DFT results

| formula | case | method | remark | result |
|---|---|---|---|---|
| bare W(110) surface | H2O adsorbed on a full inhibitor layer of isopropanol (bound by iPrOH → C3H7O* + ½ H2; 4.0 per nm²), 1.48 nm² cell | RPBE//r2SCAN+rVV10 | r2SCAN+rVV10 missed its lab check on layers' densities and losses; includes a rearrangement of the surface | molecular adsorption energy (negative if bound) 0.13 eV |
| amorphous MoO₃ with 4.1 OH per nm² (a model of molybdenum's native oxide) on which MoOF₄ has reacted with a surface O-H* to give O-MoOF₃* and HF | reaction MoOF3* + H2 → MoHF3(OH)*, 1.46 nm² cell | rev-vdW-DF2//r2SCAN+rVV10 | not checked against measurements; from a constrained structure, not a true saddle; one patch of a glass that a learned potential made; the precursor's own reaction is doubtful | transition-state energy (relative to the separated reactants) 2.05 eV |
| (0001)-oriented 4H-SiC whose topmost Si atoms each carry one OH | reaction O-H* + RuCp2 → O-Ru(C5H5)* + CpH (RuCp2 = bis(cyclopentadienyl)ruthenium), 0.98 nm² cell | HSE06-D3(BJ)//r2SCAN+rVV10 | r2SCAN+rVV10 missed its lab check on barriers; a lower path may exist; on the hexagonally stacked one of this polytype's two terraces | activation barrier (from the adsorbed state) 3.05 eV; transition-state energy (relative to the separated reactants) 2.45 eV |
| Si(110), with one H on each top Si atom | reaction Ru(dmbd)(CO)3 → Ru(dmbd)(CO)2* + CO (Ru(dmbd)(CO)3 = tricarbonyl(2,3-dimethylbutadiene)ruthenium), 1.25 nm² cell | r2SCAN+rVV10 | not checked against measurements | reaction energy (from the separated reactants to the adsorbed products) 0.78 eV; reaction energy (from the separated reactants to the separated products) 0.92 eV; desorption energy of the gaseous product 0.14 eV |
| amorphous HfO₂ with 6.7 OH/nm² | reaction Hf(NMe2)4 → HfC8H24N4(H)* (in which the surface's O-H bond parts, with what it took from the surface in brackets; Hf(NMe2)4 = tetrakis(dimethylamido)hafnium) at a full inhibitor layer of dichlorodimethylsilane (bound by SiMe2Cl2 + H* → SiC2H6Cl* + HCl; 3.3 per nm²), less one molecule per cell,, 1.19 nm² cell, gas at 10 Pa | transition-state theory on rev-vdW-DF2//r2SCAN+rVV10 | not checked against measurements; a product has no bond to the surface, and might desorb; one patch of a glass that a learned potential made; the product can fall back, so it assumes a further step that takes 1 s; with estimated vibrations | log10 of the net rate per site in s⁻¹, ignoring competing reactions (150 °C) -17.8; log10 of the net rate per site in s⁻¹, ignoring competing reactions (250 °C) -18.3; log10 of the net rate per site in s⁻¹, ignoring competing reactions (350 °C) -18.7 |
| wurtzite CoO(0001) with 5.7 bridging OH per nm² (a model of cobalt's native oxide) | reaction O-H* + Ru(PhEt)(Et-chd) → O-Ru(PhEt)(Et-chd·H)* (Ru(PhEt)(Et-chd) = (1-ethyl-1,4-cyclohexadiene)(ethylbenzene)ruthenium), 1.40 nm² cell | r2SCAN+rVV10 | crowded by its periodic images | Bader charge of the reacting O atom at the transition state -1.19 e; Bader charge of the reacting H atom at the transition state 0.08 e; Bader charge of the reacting Ru atom at the transition state 0.77 e; Bader charge of the reacting C atom at the transition state -0.09 e |
| bare Cu(111) surface | reaction SiH3(NSi2H6) → SiH3* + NSi2H6* at a full inhibitor layer of aniline (bound by aniline → C6H6N* + ½ H2; 5.4 per nm²), less one molecule per cell,, 1.48 nm² cell, gas at 10 Pa | transition-state theory on rev-vdW-DF2//r2SCAN+rVV10 | not checked against measurements; includes a rearrangement of the surface; other bonds change too; the inhibitors move aside, over an unknown barrier; the product can fall back, so it assumes a further step that takes 1 s; with estimated vibrations | log10 of the net rate per site in s⁻¹, ignoring competing reactions (150 °C) -19.7; log10 of the net rate per site in s⁻¹, ignoring competing reactions (250 °C) -18.8; log10 of the net rate per site in s⁻¹, ignoring competing reactions (350 °C) -18.2 |
| amorphous SiO2 with 4.1 OH per nm² | reaction O-H* + Ru(EtCp)2 → O-Ru(EtCp)* + EtCpH (Ru(EtCp)2 = bis(ethylcyclopentadienyl)ruthenium) at a full inhibitor layer of (3-aminopropyl)triethoxysilane (bound by APTES + H* → SiC7H18NO2* + C2H6O; 1.4 per nm²), less one molecule per cell,, 1.45 nm² cell, gas at 10 Pa | transition-state theory on r2SCAN+rVV10 | not checked against measurements; one patch of a glass that a learned potential made; the slab has a lower form; with estimated vibrations | log10 of the rate constant of desorption of the gaseous product in s⁻¹ (250 °C) 5.8; log10 of the reaction probability per collision (250 °C) -20.0 |
| disordered RuO2 layer on Ru(0001), with 3.8 OH per nm² (a model of ruthenium's native oxide) | dicarbonyl(cyclopentadienyl)(ethyl)ruthenium adsorbed, 1.57 nm² cell | transition-state theory on optB88-vdW//r2SCAN+rVV10 | not checked against measurements; its electronic state is in doubt; one patch of a glass that a learned potential made | Arrhenius activation energy of molecular desorption (250 °C) 0.98 eV; log10 of the rate constant of molecular desorption in s⁻¹ (150 °C) 6.4; log10 of the rate constant of molecular desorption in s⁻¹ (250 °C) 8.7; log10 of the rate constant of molecular desorption in s⁻¹ (350 °C) 10.2; log10 of the rate constant of molecular desorption in s⁻¹ (450 °C) 11.2 |
| theta-TaN(0001), NH-terminated, with NH filling all sites of the next N layer | MoF6 adsorbed, 0.89 nm² cell, gas at 10 Pa | transition-state theory on optB88-vdW//r2SCAN+rVV10 | not checked against measurements; includes a rearrangement of the surface; its electronic state is in doubt | log10 of the equilibrium fractional coverage by the intact molecule, ignoring reactions (250 °C) -0.1 |
| bare Ru(0001) surface | bis(cyclopentadienyl)dimethylhafnium adsorbed on a full inhibitor layer of butanal (bound by butanal → C4H7O* + ½ H2; 3.8 per nm²), 1.57 nm² cell, gas at 10 Pa | transition-state theory on optB88-vdW//r2SCAN+rVV10 | not checked against measurements; with estimated vibrations | log10 of the equilibrium fractional coverage by the intact molecule, ignoring reactions (250 °C) -6.5 |
| hydroxylated (0001) surface of wurtzite ZnO with 5.6 bridging OH groups per nm² | tetrakis(dimethylamido)hafnium adsorbed on a full inhibitor layer of (dimethylamino)trimethylsilane (bound by SiMe3(NMe2) + H* → SiC3H9* + C2H7N; 2.8 per nm²), less one molecule per cell,, 1.44 nm² cell | transition-state theory on HSE06-D3(BJ)//r2SCAN+rVV10 | not checked against measurements; the polar slab has an unscreened field; with estimated vibrations | Arrhenius activation energy of molecular desorption (250 °C) 1.82 eV; log10 of the rate constant of molecular desorption in s⁻¹ (150 °C) 2.9; log10 of the rate constant of molecular desorption in s⁻¹ (250 °C) 7.0; log10 of the rate constant of molecular desorption in s⁻¹ (350 °C) 9.8 |
| bare TiN(100) | reaction HfCl4 → HfCl3* + Cl* at a full inhibitor layer of butanal (bound by butanal → C4H7O* + ½ H2; 5.6 per nm²), less one molecule per cell,, 1.78 nm² cell, gas at 10 Pa | transition-state theory on r2SCAN+rVV10 | not checked against measurements; from a constrained structure, not a true saddle; other bonds change too; the top may be a constrained point on the way into the layer; with estimated vibrations | log10 of the prefactor of the reaction from the adsorbed state in s⁻¹ (250 °C) 12.0; log10 of the rate constant of the reaction from the adsorbed state in s⁻¹ (250 °C) 6.1 |
| 0.50 ML O/Mo(110) in the (2×1) phase (3-fold hollow sites) | MoCl5 adsorbed on a full inhibitor layer of (dimethylamino)trimethylsilane (bound by SiMe3(NMe2) → SiC3H9* + C2H6N*; 1.1 per nm²), 1.82 nm² cell | transition-state theory on optB88-vdW//r2SCAN+rVV10 | not checked against measurements; with estimated vibrations | Arrhenius activation energy of molecular desorption (400 °C) 2.38 eV; log10 of the rate constant of molecular desorption in s⁻¹ (250 °C) -5.3; log10 of the rate constant of molecular desorption in s⁻¹ (400 °C) -0.1; log10 of the rate constant of molecular desorption in s⁻¹ (550 °C) 3.1 |
| bare Co(0001) surface | reaction [C4H9O3P]H* + Hf(NMe2)4 → [C4H9O3P]Hf(NMe2)3* + HNMe2 (Hf(NMe2)4 = tetrakis(dimethylamido)hafnium) at a full inhibitor layer of butylphosphonic acid (bound by BuPO3H2 → PC4H10O3* + ½ H2; 5.4 per nm²), less one molecule per cell,, 1.47 nm² cell, gas at 10 Pa | transition-state theory on rev-vdW-DF2//r2SCAN+rVV10 | not checked against measurements; an unconfirmed saddle; with estimated vibrations | Arrhenius activation energy of the reaction from the adsorbed state (250 °C) 1.97 eV; log10 of the rate constant of the reaction from the adsorbed state in s⁻¹ (250 °C) -9.1; log10 of the reaction probability per collision (250 °C) -24.1 |
| bare Pt(111) surface | tetrakis(dimethylamido)hafnium adsorbed on a full inhibitor layer of butanal (bound by butanal → C4H7O* + ½ H2; 5.4 per nm²), less one molecule per cell,, 1.67 nm² cell | rev-vdW-DF2//r2SCAN+rVV10 | not checked against measurements; the reference layer relaxed to a lower form | molecular adsorption energy (negative if bound) -0.54 eV |
| hydroxylated monoclinic ZrO2(-111), with 4.5 bridging OH per nm², carrying the product of Mo(PhEt)2 → Mo(PhEt)* + PhEt | reaction Mo(PhEt)* + H2 → MoH(PhEt·H)*, 1.33 nm² cell | HSE06-D3(BJ)//r2SCAN+rVV10 | not checked against measurements; a lower path may exist; the precursor's own reaction is doubtful | transition-state energy (relative to the separated reactants) 0.26 eV |
| pristine C54-TiSi₂(001) | H2 adsorbed on a full inhibitor layer of aniline (bound by aniline → C6H6N* + H*; 4.5 per nm²), 1.57 nm² cell | optB88-vdW//r2SCAN+rVV10 | r2SCAN+rVV10 missed its lab check on layers' densities and losses; the slab has a lower form | molecular adsorption energy (negative if bound) -0.14 eV |
| amorphous TiO₂ with 4.1 OH per nm² plus the O-MoOCl₃* groups left by O-H* + MoOCl₄ → O-MoOCl₃* + HCl | reaction MoOCl3* + H2 → MoHOCl2* + HCl, 1.46 nm² cell | ωB97M-V//r2SCAN+rVV10 | not checked against measurements; one patch of a glass that a learned potential made | reaction energy (from the separated reactants to the adsorbed products) 0.43 eV; reaction energy (from the separated reactants to the separated products) 0.81 eV; desorption energy of the gaseous product 0.37 eV |
| Cu2O(100) with 5.6 bridging OH per nm² (a model of copper's native oxide), carrying the product of O-H* + Mo(MeCp)(CO)2(NO) → O-Mo(CO)2(NO)* + MeCpH | reaction Mo(CO)2(NO)* + H2 → MoH(CO)2(NO)* + H* (with that H on an atom that held the fragment), 1.43 nm² cell, gas at 10 Pa | transition-state theory on optB88-vdW//r2SCAN+rVV10 | not checked against measurements; the product can fall back, so it assumes a further step that takes 1 s | log10 of the net rate per site in s⁻¹, ignoring competing reactions (150 °C) -10.0; log10 of the net rate per site in s⁻¹, ignoring competing reactions (250 °C) -9.9; log10 of the net rate per site in s⁻¹, ignoring competing reactions (350 °C) -9.9; log10 of the net rate per site in s⁻¹, ignoring competing reactions (450 °C) -10.0 |
| amorphous Si3N4 with 4.3 NH2 and 4.3 NH per nm² | reaction [C8H17O3P]H* + HfCl4 → [C8H17O3P]HfCl3* + HCl at a full inhibitor layer of octylphosphonic acid (bound by OctPO3H2 + NH2* → PC8H18O3* + NH3; 4.3 per nm²), 1.16 nm² cell | r2SCAN+rVV10 | not checked against measurements; a chelated product may be lower; its edge-sharing tetrahedra may be unusually reactive; one patch of a glass that a learned potential made; the slab has a lower form | reaction energy (from the separated reactants to the separated products) 0.59 eV |